DFT results

Q: What does r²SCAN give for La3S6Y in P3m1, #156 ((11-20) plane strained biaxially by -1.5%)?
A: The static dielectric constant is 18.8.

Q: What does GGA-PBEsol give for KP3 in I4/mcm, #140 (remark: doubtful)?
A: The static dielectric constant is 9.5.

Task: estimate the r²SCAN result for AlKS4Zn2 in I-42m, #121.
Answer: static dielectric constant 9.1

Q: What does GGA-PBEsol give for ordered Mg0.5Cd0.5S0.25Te0.75 in Cm, #8 ((001) plane strained biaxially by -1.2%) (remark: doubtful)?
A: The static dielectric constant is 9.4.

Task: estimate the r²SCAN result for FrH3K2 in P-3m1, #164.
Answer: static dielectric constant 8.7

Task: estimate the GGA-PBEsol result for mazorite (Ba3O8P2).
Answer: static dielectric constant 16.1

Q: What does GGA-PBEsol give for BrClH2K4 in P2/m, #10 (2 GPa)?
A: The static dielectric constant is 5.7.

Q: What does r²SCAN+D3(BJ) give for Li2CdSiSeSTe2 in Cm (remark: doubtful)?
A: The static dielectric constant is 8.8.

Task: estimate the r²SCAN result for NiAs-type MgSe in P63/mmc.
Answer: static dielectric constant 14.8

Task: estimate the r²SCAN result for ordered FrRb1.5K0.5H3 in Cm, #8.
Answer: static dielectric constant 8.8

Task: estimate the GGA-PBEsol result for MgCdSi2Sb3P in P1 (remark: doubtful).
Answer: static dielectric constant 16.2

Q: What does GGA-PBEsol give for AsPPdRb2 in P21/m, #11 (remark: doubtful)?
A: The static dielectric constant is 12.4.